Crystal & Symmetry & Case & Functional & Mean lasting moment of the Co atoms by DMFT [μB] \\
\hline
LiCoBO$_3$ & P$\bar{1}$ & kelvin: 600 & PBEsol+DMFT at 600 K & 2.9 \\
cobalt blue (CoAl$_2$O$_4$) & - & double counting: following, kelvin: 600 & PBEsol+DMFT at 600 K & 2.9 \\